- Si(111), with one H on each top Si atom, etch step (*Si)GeH(OH)2 + HCl(g) → *SiH + GeHCl(OH)2(g) (HCl breaking the last Ge-Si back bond), 1.15 nm² cell: HSE06-D3(BJ)//r2SCAN+rVV10 (remark: its k-points omit Γ, so the gap may be too wide) vacuum-aligned lowest unoccupied level of the product slab, free of gaseous products -3.42 eV